Calculated properties

compound; symmetry; system; theory; reaction energy for release of solid As [eV per As atom]; mass of arsenic liberated in step 1 relative to initial sample mass [%]
monoclinic Ca3Al2As4; No. 15; species: As; DFT (r2SCAN); 1.46; 15.8